Relaxed structures from a DFT study of interstitial H near the interface of SiO2 on GaN(1-100)

They can include metastable forms and reference structures, such as a clean host or a free molecule. Learned potentials proposed many of the starting structures, and made any amorphous part.

A periodic cell (Ga80H5N80O70Si35, charge -1), relaxed in r2SCAN:
270
Lattice="12.7344 0 0 0 10.3688 0 -0.7418 0.9081 25.2844" pbc="T T T"
N 10.877 4.69 0.427
Ga 1.416 2.709 0.632
Ga 10.905 2.714 0.617
N 4.564 4.823 0.639
N 7.701 4.595 0.713
N 1.381 4.699 0.684
Ga 10.929 7.923 0.684
Ga 7.725 8.01 0.698
Ga 1.358 8.101 0.667
N 10.834 9.875 0.69
N 4.578 10.015 0.701
Ga 4.583 2.868 0.821
Ga 4.51 8.057 0.77
N 1.372 9.948 0.877
N 7.691 9.979 0.905
Ga 7.729 2.681 0.966
Ga 12.48 5.391 1.487
Ga 2.917 0.248 1.623
Ga 12.519 0.208 1.556
N 12.513 2.177 1.573
Ga 9.328 5.352 1.558
Ga 2.945 5.457 1.595
N 9.319 7.298 1.643
N 12.513 7.323 1.624
Ga 9.336 0.198 1.746
N 2.984 2.209 1.678
Ga 6.152 5.424 1.656
N 2.923 7.384 1.68
N 6.135 7.369 1.675
Ga 6.095 0.242 1.789
N 9.403 2.144 1.755
N 6.108 2.182 1.845
Ga 12.51 2.8 3.413
N 2.959 4.784 3.446
N 9.334 4.763 3.436
N 12.493 4.76 3.376
Ga 12.512 7.999 3.437
Ga 2.954 2.824 3.49
Ga 9.365 2.81 3.54
N 6.14 4.788 3.499
Ga 2.932 8.025 3.488
Ga 6.135 7.988 3.514
Ga 9.335 7.957 3.478
N 2.985 9.973 3.512
N 12.47 9.954 3.47
Ga 6.138 2.835 3.611
N 6.125 9.938 3.584
N 9.327 9.914 3.552
Ga 1.343 5.415 4.341
Ga 1.349 0.217 4.358
Ga 7.739 0.214 4.446
Ga 10.932 0.211 4.423
N 1.351 2.181 4.388
N 10.952 2.17 4.432
Ga 4.529 5.428 4.4
Ga 7.752 5.412 4.395
Ga 10.937 5.405 4.356
N 10.935 7.35 4.414
N 1.348 7.365 4.422
N 4.528 7.371 4.436
N 7.739 7.355 4.431
Ga 4.527 0.234 4.456
N 4.529 2.192 4.468
N 7.762 2.174 4.465
Ga 1.353 2.818 6.214
Ga 10.932 2.819 6.247
N 1.353 4.777 6.205
N 7.748 4.775 6.245
N 10.924 4.774 6.22
Ga 1.361 8.008 6.248
Ga 10.94 7.997 6.245
N 1.36 9.961 6.229
Ga 4.54 2.831 6.275
Ga 7.753 2.82 6.279
N 4.548 4.785 6.251
Ga 4.534 8.007 6.266
Ga 7.74 8 6.261
N 10.924 9.949 6.269
N 4.541 9.957 6.289
N 7.738 9.952 6.283
Ga 2.939 5.422 7.142
N 2.94 2.184 7.158
N 6.15 2.187 7.18
N 9.343 2.183 7.2
N 12.511 2.179 7.17
Ga 6.151 5.418 7.157
Ga 9.343 5.411 7.161
Ga 12.509 5.415 7.152
N -0.21 7.367 7.217
N 2.941 7.373 7.215
N 6.134 7.368 7.184
N 9.346 7.362 7.173
Ga 2.938 10.597 7.164
Ga 6.136 10.598 7.171
Ga 9.339 10.595 7.173
Ga 12.519 10.591 7.163
Ga -0.233 2.826 8.987
Ga 2.949 2.828 8.972
Ga 6.154 2.833 9.001
Ga 9.332 2.826 9.03
N -0.23 4.783 9.005
N 2.944 4.786 8.985
N 6.16 4.785 9.007
N 9.342 4.776 9.012
Ga 6.131 8.008 9.014
Ga 9.357 8.008 8.996
N -0.215 9.956 9.007
N 2.946 9.961 9.005
N 6.135 9.958 9.002
N 9.336 9.963 9.012
Ga -0.19 8.008 9.062
Ga 2.945 8.016 9.062
N 1.36 2.169 9.875
N 4.554 2.178 9.879
Ga 1.36 5.446 9.917
Ga 4.546 5.433 9.884
Ga 7.758 5.399 9.945
N 7.753 7.351 9.877
Ga 1.369 10.573 9.944
Ga 4.539 10.586 9.917
Ga 7.725 10.617 9.89
Ga 10.935 10.6 9.918
N 7.73 2.204 9.968
N 10.924 2.192 9.955
Ga 10.92 5.405 9.958
N 4.538 7.383 9.996
N 10.942 7.359 9.964
N 1.39 7.391 10.094
Ga 1.369 2.863 11.647
Ga 4.542 2.84 11.673
N 1.353 4.827 11.733
N 4.552 4.798 11.693
Ga 7.765 8.028 11.657
N 10.939 9.947 11.74
N 4.522 9.953 11.743
N 7.712 9.973 11.693
Ga 7.705 2.829 11.824
Ga 10.932 2.842 11.787
N 7.779 4.771 11.813
N 10.898 4.79 11.817
Ga 10.949 7.998 11.782
N 1.377 9.927 11.775
Ga 4.566 8.018 11.855
Ga 1.402 8.006 12.022
N 2.941 2.22 12.535
N -0.172 2.141 12.626
N 6.243 7.329 12.626
Ga 9.317 10.577 12.607
N 6.08 2.135 12.734
N 9.328 2.142 12.659
Ga 2.975 5.409 12.669
Ga 6.138 5.373 12.664
N 9.314 7.416 12.666
Ga -0.212 10.54 12.704
Ga 6.124 10.54 12.678
Ga 2.951 10.607 12.733
Ga -0.223 5.363 12.763
Ga 9.335 5.434 12.824
N -0.25 7.317 12.925
N 3.095 7.366 13.126
H 9.357 2.418 13.643
Si 2.887 2.857 14.176
O 2.877 4.444 14.172
O 5.983 4.405 14.199
O 6.089 9.534 14.207
O 9.161 9.771 14.208
H 2.878 10.274 14.211
Si 0.027 2.755 14.257
Si 5.751 2.832 14.338
O -0.196 4.337 14.27
Si 6.368 7.961 14.271
Si 9.215 8.175 14.272
O -0.235 9.614 14.286
Si 12.147 8.072 14.531
O 9.466 5.039 14.605
O 1.499 2.293 14.797
O 4.267 2.349 14.837
Si 3.63 7.481 14.905
O 7.825 7.596 14.908
O 5.208 7.073 14.966
O 10.602 7.748 14.961
O 11.636 1.922 15.065
O 6.676 2.146 15.437
O 3.69 8.913 15.711
O 0.169 7.386 15.775
O 2.847 6.445 15.861
Si 9.362 4.718 16.179
O 7.903 4.134 16.522
Si 11.364 2.294 16.611
O 10.39 3.551 16.621
Si 7.265 2.701 16.831
O 8.238 1.478 17.168
O 0.038 2.704 17.27
O 9.606 5.887 17.268
Si 3.915 9.155 17.319
O 10.768 1.036 17.427
Si 0.112 7.588 17.397
Si 2.793 6.406 17.494
O 0.434 9.161 17.602
O 2.825 10.296 17.697
O 1.251 6.576 17.954
O 3.637 7.698 17.989
O 5.317 9.602 18.026
O 6.275 2.962 18.062
Si 9.357 1.093 18.226
O 3.437 5.082 18.151
O 11.489 7.297 18.2
Si 1.462 9.987 18.524
Si 10.125 6.55 18.645
Si 0.436 2.504 18.823
O 9.041 10.046 18.852
O 0.822 0.968 19.09
O 1.648 3.475 19.106
O 8.958 7.534 19.167
O 9.411 2.269 19.337
Si 3.112 4.019 19.345
O 4.148 2.791 19.398
Si 5.739 2.559 19.525
Si 5.657 9.844 19.626
O 1.854 9.011 19.721
O 6.072 1.021 19.832
O 11.948 2.945 19.76
O 10.443 5.607 19.946
Si 8.587 8.916 19.897
O 6.969 8.991 20.097
Si 10.595 2.408 20.443
O 4.336 9.569 20.538
O 6.394 3.425 20.73
O 3.139 4.688 20.8
O 3.331 7.242 20.929
Si 2.938 8.789 20.884
O 10.882 0.927 20.974
O 8.169 5.333 21.165
O 5.489 5.827 21.219
Si 9.771 5.093 21.344
O 9.477 9.098 21.255
O 10.101 3.511 21.503
Si 6.694 4.788 21.549
Si 3.891 5.889 21.537
O -0.599 9.052 21.807
Si 10.769 9.928 21.835
H 1.535 2.589 21.863
O 2.117 9.17 22.199
O 10.355 5.779 22.719
Si 0.642 9.413 22.854
O 0.441 11.018 23.044
O 3.488 5.762 23.107
Si 1.438 1.914 23.164
O 6.684 4.653 23.166
O 2.861 1.118 23.425
O 10.621 10.44 23.352
O 8.275 11.017 23.836
O 5.517 11.112 23.848
O 8.259 6.569 23.941
Si 9.866 6.46 24.124
O 5.623 6.791 24.133
O 0.993 3.02 24.242
O 0.541 8.536 24.193
Si 9.799 1.023 24.33
Si 6.889 5.822 24.265
Si 4.096 1.357 24.397
O 10.129 2.592 24.384
Si 4.03 6.595 24.376
O 10.404 7.929 24.384
Si 6.929 1.174 24.547
O 3.467 8.074 24.496
H 7.043 8.707 24.476
O 4.206 2.947 24.562
O 7.077 2.745 24.678
H 0.67 5.957 25.007

A periodic cell (Ga80H5N80O70Si35, charge -1), relaxed in r2SCAN:
270
Lattice="12.7344 0 0 0 10.3688 0 -0.7418 0.9081 25.2844" pbc="T T T"
N 10.89 4.729 0.437
Ga 10.902 2.76 0.591
Ga 10.944 7.956 0.644
Ga 1.401 8.059 0.615
N 1.468 10.049 0.604
Ga 1.408 2.814 0.678
N 7.713 4.683 0.721
N 1.398 4.769 0.672
N 4.574 4.863 0.65
Ga 7.738 8.042 0.704
N 10.859 9.911 0.651
Ga 4.6 2.911 0.798
Ga 4.552 8.08 0.81
N 4.627 10.036 0.841
Ga 7.731 2.766 0.902
N 7.704 10.004 0.919
Ga 12.523 0.26 1.491
Ga 9.335 5.398 1.548
Ga 12.479 5.447 1.466
N 12.515 2.211 1.573
Ga 2.972 5.503 1.598
N 9.352 7.346 1.63
N 12.556 7.398 1.6
Ga 9.348 0.247 1.718
Ga 2.99 0.305 1.693
N 9.399 2.192 1.72
N 2.984 2.255 1.685
Ga 6.173 5.458 1.657
N 2.921 7.444 1.694
N 6.157 7.4 1.701
Ga 6.159 0.303 1.836
N 6.123 2.241 1.828
Ga 12.513 2.848 3.408
N 2.971 4.833 3.445
N 9.353 4.804 3.432
N 12.508 4.81 3.355
Ga 12.535 8.031 3.427
N 12.532 9.995 3.378
Ga 2.969 2.878 3.499
Ga 9.373 2.852 3.511
N 6.154 4.83 3.508
Ga 2.943 8.05 3.512
Ga 6.16 8.03 3.527
Ga 9.357 8.002 3.462
N 2.968 10.007 3.507
N 9.357 9.959 3.528
Ga 6.156 2.882 3.599
N 6.153 9.979 3.616
Ga 10.95 5.444 4.348
Ga 1.351 5.452 4.342
Ga 10.968 0.249 4.378
Ga 1.354 0.274 4.372
N 1.357 2.229 4.381
N 7.78 2.214 4.448
N 10.965 2.206 4.41
Ga 7.773 5.449 4.392
Ga 4.549 5.468 4.404
N 1.356 7.403 4.426
N 4.542 7.413 4.436
N 7.769 7.395 4.425
N 10.961 7.394 4.396
Ga 4.543 0.274 4.457
Ga 7.776 0.256 4.452
N 4.541 2.228 4.456
Ga 1.361 2.858 6.215
Ga 10.946 2.852 6.232
N 1.362 4.814 6.2
N 4.559 4.818 6.247
N 7.768 4.809 6.239
N 10.943 4.808 6.207
Ga 10.96 8.031 6.236
N 1.367 9.995 6.218
N 10.956 9.985 6.226
Ga 4.555 2.865 6.268
Ga 7.773 2.855 6.266
Ga 1.37 8.04 6.256
Ga 4.548 8.041 6.271
Ga 7.764 8.033 6.259
N 4.547 9.991 6.278
N 7.765 9.984 6.279
N 2.949 2.216 7.14
Ga 2.95 5.454 7.14
Ga -0.205 0.257 7.163
Ga 2.947 0.262 7.161
Ga 6.155 0.26 7.159
Ga 9.37 0.257 7.158
N 6.166 2.216 7.157
N 9.364 2.213 7.181
N 12.521 2.212 7.162
Ga 6.169 5.449 7.151
Ga 9.363 5.442 7.157
Ga 12.519 5.447 7.157
N -0.199 7.399 7.216
N 2.953 7.406 7.208
N 6.152 7.399 7.17
N 9.371 7.394 7.163
Ga -0.222 2.853 8.988
Ga 2.957 2.855 8.958
Ga 6.17 2.857 8.982
Ga 9.354 2.851 9.017
N -0.221 4.81 9.006
N 2.952 4.812 8.974
N 6.175 4.81 8.993
N 9.362 4.801 9.002
Ga 6.147 8.033 9.007
Ga 9.377 8.032 8.993
N -0.204 9.982 8.998
N 2.952 9.986 8.992
N 6.149 9.983 8.983
N 9.362 9.987 8.992
Ga -0.18 8.033 9.068
Ga 2.954 8.042 9.061
N 4.563 2.199 9.841
N 1.374 2.193 9.864
N 7.75 2.223 9.932
Ga 7.776 5.422 9.936
Ga 1.372 5.47 9.92
Ga 4.56 5.457 9.87
N 7.769 7.374 9.861
Ga 1.379 10.597 9.944
Ga 4.55 10.608 9.9
Ga 7.744 10.636 9.871
Ga 10.949 10.623 9.922
N 10.938 2.216 9.952
Ga 10.93 5.426 9.973
N 4.551 7.405 9.976
N 10.955 7.381 9.968
N 1.401 7.415 10.09
Ga 1.388 2.882 11.643
Ga 4.548 2.861 11.634
Ga 7.779 8.038 11.65
N 1.366 4.845 11.731
N 4.562 4.817 11.671
N 4.529 9.965 11.717
N 7.73 9.984 11.67
N 10.95 9.964 11.738
Ga 7.725 2.846 11.786
Ga 10.95 2.86 11.795
N 7.796 4.787 11.792
N 10.905 4.808 11.833
Ga 4.572 8.031 11.842
Ga 10.957 8.013 11.795
N 1.382 9.945 11.769
Ga 1.411 8.024 12.03
N 2.964 2.234 12.517
N 6.089 2.145 12.636
N -0.145 2.163 12.617
N 9.337 2.159 12.641
Ga 6.151 5.383 12.644
N 6.249 7.339 12.606
Ga 6.136 10.55 12.645
Ga 9.324 10.595 12.604
Ga 2.991 5.421 12.665
N 9.318 7.421 12.667
Ga -0.202 10.56 12.711
Ga 2.966 10.624 12.718
Ga -0.208 5.382 12.77
Ga 9.332 5.435 12.856
N -0.242 7.334 12.935
N 3.097 7.38 13.104
H 9.339 2.438 13.624
Si 2.943 2.858 14.169
O 2.947 4.446 14.163
O 6.021 4.393 14.162
O 6.081 9.544 14.172
O 9.16 9.783 14.198
H 2.891 10.29 14.194
Si 0.062 2.772 14.255
Si 5.816 2.812 14.252
O -0.161 4.356 14.273
Si 6.36 7.972 14.255
Si 9.208 8.188 14.271
O -0.236 9.628 14.288
Si 12.141 8.089 14.548
O 9.364 5.004 14.637
O 1.541 2.315 14.785
O 4.343 2.33 14.789
O 5.199 7.075 14.937
Si 3.622 7.493 14.891
O 7.814 7.614 14.899
O 11.647 1.931 15.014
O 10.592 7.751 14.956
O 6.875 2.082 15.197
O 3.691 8.929 15.678
O 2.811 6.467 15.829
O 0.142 7.417 15.807
Si 9.287 4.653 16.219
Si 11.318 2.234 16.568
O 10.392 3.53 16.593
O 7.857 4.013 16.6
Si 7.158 2.577 16.719
O 10.624 0.965 17.263
O 8.058 1.39 17.289
O -0.004 2.523 17.27
O 9.509 5.824 17.308
Si 3.889 9.164 17.294
Si 0.048 7.555 17.439
Si 2.769 6.416 17.469
O 5.825 2.702 17.591
O 0.332 9.125 17.717
O 2.744 10.25 17.661
O 1.23 6.569 17.947
O 3.637 7.697 17.945
O 5.274 9.648 17.991
O 3.413 5.102 18.128
Si 9.308 1.046 18.207
O 11.425 7.192 18.212
Si 1.446 9.913 18.573
Si 10.044 6.476 18.69
Si 0.454 2.421 18.816
O 9.104 9.986 18.852
O 1.646 3.435 18.976
O 0.86 0.904 19.183
Si 5.691 2.664 19.222
O 8.892 7.488 19.205
O 9.488 2.224 19.297
Si 3.041 4.087 19.352
O 4.116 2.914 19.508
Si 5.636 9.966 19.578
O 6.036 1.147 19.712
O 1.922 8.887 19.707
O 12.001 2.901 19.772
O 6.62 3.755 19.893
Si 8.546 8.899 19.889
O 10.369 5.546 19.992
O 6.936 9.09 20.06
Si 10.643 2.351 20.429
O 4.317 9.692 20.51
O 2.839 4.855 20.756
O 10.927 0.851 20.93
Si 3.023 8.763 20.88
O 3.634 7.298 21.047
O 8.139 5.102 21.303
O 5.359 5.338 21.342
O 9.419 9.073 21.267
Si 9.719 4.977 21.393
O 10.182 3.419 21.533
Si 6.679 4.317 21.555
Si 3.861 5.796 21.581
O 12.077 8.959 21.801
Si 10.728 9.884 21.809
H 6.539 2.914 22.024
O 2.096 9.124 22.153
O 10.319 5.722 22.759
Si 0.616 9.277 22.794
O 0.342 10.869 23.107
O 3.4 5.784 23.162
O 6.75 4.757 23.279
O 10.552 10.444 23.314
O 8.226 11.042 23.838
O 2.642 0.896 23.854
O 5.432 11.071 23.907
O 8.277 6.768 24.033
Si 9.87 6.496 24.112
Si 6.903 5.956 24.244
O 5.601 6.907 24.158
O 0.575 8.435 24.17
Si 9.757 1.053 24.285
Si 1.105 1.295 24.258
O 10.104 2.616 24.375
O 0.791 2.858 24.365
Si 4.019 6.646 24.368
O 10.516 7.929 24.382
Si 6.87 1.176 24.548
Si 4.041 1.319 24.508
O 3.427 8.118 24.546
H 7.011 8.792 24.48
O 4.074 2.913 24.55
O 6.964 2.74 24.677
H 0.692 6.021 24.992

A periodic cell (Ga80H5N80O70Si35, charge -1), relaxed in r2SCAN:
270
Lattice="12.7344 0 0 0 10.3688 0 -0.7418 0.9081 25.2844" pbc="T T T"
N 10.88 4.712 0.418
Ga 1.532 2.85 0.509
Ga 4.316 2.96 0.516
Ga 10.917 2.726 0.591
N 4.596 4.931 0.623
Ga 1.385 8.002 0.627
N 10.854 9.902 0.644
N 1.463 9.968 0.604
N 7.711 4.617 0.688
N 1.351 4.812 0.713
Ga 7.737 8.024 0.717
Ga 10.924 7.95 0.661
Ga 4.56 8.062 0.837
N 4.62 9.997 0.829
Ga 7.679 2.685 0.907
N 7.693 9.988 0.912
Ga 12.542 0.274 1.472
N 12.545 2.216 1.535
Ga 9.328 5.359 1.544
Ga 12.453 5.428 1.496
Ga 2.965 5.482 1.596
N 9.344 7.311 1.641
N 12.526 7.381 1.604
Ga 9.342 0.232 1.715
Ga 2.981 0.257 1.693
N 2.948 2.167 1.714
N 9.386 2.173 1.712
Ga 6.168 5.415 1.655
N 2.925 7.418 1.691
N 6.171 7.369 1.704
Ga 6.129 0.321 1.823
N 6.054 2.239 1.779
Ga 12.522 2.818 3.371
N 2.971 4.799 3.439
N 9.342 4.78 3.424
N 12.492 4.786 3.37
Ga 12.526 8.021 3.426
N 12.528 9.983 3.371
Ga 2.966 2.834 3.482
Ga 6.128 2.848 3.547
Ga 9.361 2.824 3.503
N 6.152 4.804 3.502
Ga 2.939 8.019 3.513
Ga 6.159 8.011 3.524
Ga 9.349 7.978 3.468
N 9.35 9.936 3.524
N 2.964 9.965 3.516
N 6.144 9.958 3.602
Ga 1.348 5.421 4.333
Ga 10.939 5.421 4.348
Ga 7.763 0.239 4.439
Ga 10.963 0.235 4.367
Ga 1.351 0.255 4.364
N 1.349 2.208 4.387
N 7.762 2.194 4.439
N 10.961 2.188 4.399
Ga 4.546 5.436 4.395
Ga 7.762 5.424 4.387
N 1.348 7.375 4.421
N 4.542 7.384 4.435
N 7.762 7.371 4.43
N 10.954 7.374 4.399
Ga 4.538 0.252 4.45
N 4.537 2.202 4.462
Ga 1.358 2.837 6.209
Ga 10.939 2.832 6.219
N 1.361 4.793 6.199
N 4.556 4.797 6.247
N 7.759 4.789 6.238
N 10.932 4.789 6.209
Ga 1.367 8.019 6.247
Ga 10.952 8.015 6.232
N 1.364 9.974 6.218
N 10.948 9.968 6.223
Ga 4.552 2.843 6.263
Ga 7.759 2.834 6.253
Ga 4.544 8.02 6.264
Ga 7.756 8.016 6.256
N 4.544 9.969 6.279
N 7.756 9.967 6.275
N 2.947 2.198 7.15
Ga 2.948 5.434 7.135
Ga 6.162 5.43 7.148
Ga 12.515 5.429 7.144
Ga 9.36 10.611 7.148
N 6.161 2.199 7.169
N 9.353 2.197 7.18
N 12.514 2.195 7.159
Ga 9.353 5.424 7.151
N -0.203 7.381 7.211
N 2.949 7.386 7.208
N 6.146 7.381 7.175
N 9.363 7.377 7.164
Ga -0.21 10.609 7.152
Ga 2.945 10.612 7.156
Ga 6.148 10.611 7.156
Ga -0.228 2.838 8.977
Ga 2.957 2.839 8.963
Ga 6.164 2.843 8.988
Ga 9.341 2.837 9.013
N -0.223 4.795 8.996
N 2.952 4.797 8.978
N 6.168 4.797 8.998
N 9.351 4.787 9.003
Ga 6.141 8.019 9.005
Ga 9.369 8.021 8.986
N -0.208 9.968 8.995
N 2.953 9.973 8.995
N 6.144 9.969 8.988
N 9.351 9.976 8.991
Ga -0.183 8.02 9.055
Ga 2.953 8.027 9.056
N 1.366 2.18 9.864
N 4.564 2.188 9.869
N 10.93 2.203 9.945
Ga 4.556 5.442 9.875
Ga 7.767 5.409 9.935
Ga 1.367 5.457 9.908
N 7.763 7.362 9.866
Ga 1.376 10.584 9.934
Ga 4.548 10.596 9.906
Ga 7.736 10.627 9.872
Ga 10.943 10.612 9.908
N 7.74 2.214 9.956
Ga 10.927 5.415 9.95
N 4.547 7.393 9.987
N 10.951 7.37 9.957
N 1.398 7.401 10.087
Ga 1.375 2.872 11.637
Ga 7.773 8.037 11.646
Ga 4.552 2.848 11.663
N 1.359 4.835 11.723
N 4.561 4.806 11.684
N 4.529 9.961 11.732
N 7.721 9.982 11.677
N 10.947 9.956 11.73
Ga 7.714 2.837 11.812
Ga 10.939 2.851 11.777
N 7.786 4.779 11.803
N 10.905 4.799 11.81
Ga 4.572 8.026 11.847
Ga 10.956 8.007 11.774
N 1.383 9.935 11.765
Ga 1.408 8.014 12.015
N 2.95 2.23 12.524
N -0.165 2.149 12.618
N 9.337 2.151 12.649
N 6.25 7.337 12.617
Ga 9.324 10.586 12.595
N 6.091 2.142 12.727
Ga 2.982 5.415 12.656
Ga 6.146 5.379 12.656
N 9.32 7.425 12.658
Ga -0.204 10.548 12.697
Ga 6.133 10.548 12.666
Ga 2.959 10.616 12.721
Ga -0.216 5.371 12.755
Ga 9.342 5.442 12.815
N -0.244 7.325 12.918
N 3.1 7.369 13.118
H 9.364 2.425 13.633
Si 0.036 2.763 14.248
Si 2.896 2.865 14.165
O 5.995 4.411 14.191
O 2.887 4.453 14.162
O 6.095 9.541 14.195
O 9.164 9.78 14.196
H 2.882 10.287 14.199
Si 5.761 2.838 14.333
O -0.191 4.345 14.262
Si 6.373 7.968 14.261
Si 9.218 8.184 14.262
O -0.227 9.619 14.279
Si 12.151 8.078 14.523
O 9.466 5.044 14.598
O 1.508 2.303 14.787
O 4.274 2.357 14.827
Si 3.634 7.477 14.896
O 7.83 7.605 14.9
O 5.214 7.078 14.957
O 10.605 7.759 14.953
O 11.65 1.928 15.063
O 6.677 2.151 15.44
O 3.689 8.918 15.685
O 0.165 7.386 15.77
O 2.857 6.445 15.865
Si 9.362 4.721 16.171
O 7.9 4.143 16.519
Si 11.376 2.307 16.607
O 10.383 3.548 16.611
Si 7.281 2.702 16.83
O 8.275 1.49 17.144
O 0.048 2.749 17.256
O 9.618 5.884 17.262
Si 3.904 9.175 17.29
O 10.799 1.047 17.433
Si 0.1 7.597 17.39
Si 2.792 6.423 17.499
O 0.405 9.177 17.578
O 2.803 10.309 17.652
O 1.249 6.598 17.952
O 3.632 7.725 17.972
O 5.295 9.636 18.007
O 6.311 2.942 18.08
Si 9.374 1.071 18.211
O 3.43 5.109 18.187
O 11.486 7.297 18.208
Si 1.444 10.009 18.483
Si 10.127 6.534 18.65
Si 0.439 2.533 18.81
O 9.037 10.004 18.784
O 0.826 0.994 19.055
O 1.641 3.502 19.143
O 8.947 7.502 19.172
O 4.144 2.783 19.348
O 9.409 2.206 19.366
Si 3.12 4.021 19.362
Si 5.731 2.552 19.529
Si 5.632 9.84 19.613
O 11.939 2.948 19.738
O 1.826 9.037 19.688
O 6.04 1.013 19.859
O 10.446 5.584 19.946
Si 8.565 8.903 19.856
O 6.948 8.981 20.051
Si 10.618 2.367 20.444
O 4.311 9.535 20.526
O 6.359 3.424 20.744
O 3.2 4.629 20.846
O 3.319 7.178 20.764
Si 2.918 8.725 20.815
O 10.966 0.876 20.934
O 8.183 5.284 21.173
O 5.516 5.853 21.201
O 9.431 9.12 21.221
Si 9.787 5.057 21.348
O 10.124 3.474 21.503
Si 3.915 5.901 21.506
Si 6.692 4.785 21.555
O 12.046 8.896 21.796
Si 10.749 9.893 21.808
O 2.076 8.984 22.158
O 10.37 5.761 22.717
Si 0.594 9.153 22.807
O 3.501 5.909 23.073
O 0.364 10.735 23.094
O 6.661 4.68 23.174
O 10.564 10.458 23.3
O 8.224 10.977 23.821
O 2.618 0.971 23.861
O 8.273 6.583 23.907
O 5.453 10.986 23.887
Si 9.876 6.469 24.111
O 5.648 6.86 24.108
O 0.554 8.313 24.183
Si 9.741 1.038 24.285
Si 1.043 1.215 24.258
O 0.47 2.69 24.322
Si 6.892 5.866 24.252
O 10.038 2.61 24.353
Si 4.052 6.708 24.362
O 10.414 7.943 24.367
Si 6.877 1.138 24.538
Si 4.065 1.262 24.499
O 4.307 2.829 24.514
O 3.513 8.198 24.503
H 7.083 8.707 24.501
O 7.045 2.708 24.631
H 2.234 4.267 24.797
H 0.663 6.092 25.044
